Calculated properties

crystal; space group; system; theory; remark; result
AuKCl2; #12; -; PBEsol; -; formation energy -1.07 eV/atom
BiAuPdPt; #216; neutral bismuth vacancy defect (v(Bi)), 32-atom cell, μi = μi(pure element); r2SCAN; doubtful: it includes the strain energy of another functional's geometry; formation energy 0.62 eV